Q: What does vdW-DF give for a KTaO$_{3}$(001) slab (space group C2/c, #15) (10.5 Å thin film)?
A: The ionisation energy is 6.0 eV.

Task: estimate the PBEsol result for a Zr$_{2}$C(11$\bar{2}$0) slab (space group R$\bar{3}$m, #166) (6.6 Å thin film).
Answer: density of states N(E) averaged over approximately E$_{F}$ ± 0.2 eV 1.058 states/eV per atom